DFT results

OH/a-SiO2 with 4.1 surface Si-CH3 groups per nm², coverage 0.69 per nm², reacted: its O on 1 Si, CH3 came loose from the slab, and in the surface 1 Si-C bond opened by RPBE-D3//r2SCAN+rVV10 (remark: not checked against measurements; one small patch, and a learned potential made the glass; other products may be lower) → adsorption energy with surface reaction, referenced to the gas-phase molecule (exothermic negative) -2.34 eV